crystal  symmetry  functional  ΔH_f [eV atom⁻¹]
AlHf2Sc2  Cmcm  r2SCAN meta-GGA  -0.15
MnCuBr5  C2/c  r2SCAN+U+rVV10  -0.64
Os2Y10Br15  P-1  r2SCAN+rVV10  -1.70
Cu3Y8Si3S21  P21  r2SCAN meta-GGA  -1.58
LaNiGe3  I4mm  r2SCAN meta-GGA  -0.64
SrZrN2  P4/nmm  r2SCAN meta-GGA  -1.56
VU2Tl3Se6  C2/m  r2SCAN+rVV10  -1.08
Ti2PaBa3O9  P-3m1  r2SCAN meta-GGA  -3.46